Calculated properties

[PBEsol+DMFT] tetragonal AuInPd₂ in P4/mmm: largest lasting moment of a d shell in the paramagnet = 0.000 μB, largest instantaneous moment of a d shell = 0.667 μB
[HSE06] tetragonal AgLiMoO₄ in I4̄: calculated band gap = 4.45 eV